DFT results

According to CCSD(T)//PBE0-D3(BJ), the gas-phase reaction [GaCl2(OtBu)]2 → 2 GaCl2(OtBu) (remark: not checked against measurements) has an enthalpy of dissociation at 298 K of 251.2 kJ mol⁻¹. According to PBE0-D3(BJ), the gas-phase reaction [FeI2]2 → 2 FeI2 (remark: a ground state's spin is unsure) has an enthalpy of dissociation at 298 K of 159.2 kJ mol⁻¹ and a reaction entropy at 298 K and 1 bar of 172 J/(mol K). At the PBE0-D3(BJ) level, the gas-phase reaction Nb2Cl10 → 2 NbCl5 (remark: not checked against measurements) shows a ΔH_diss(298 K) of 50.8 kJ mol⁻¹ and a reaction entropy at 298 K and 1 bar of 183 J/(mol K). At the ωB97M(2)//PBE0-D3(BJ) level, the gas-phase reaction [Mg(OH)2]2 → 2 Mg(OH)2 (remark: not checked against measurements) shows an enthalpy of dissociation at 298 K of 287.0 kJ mol⁻¹.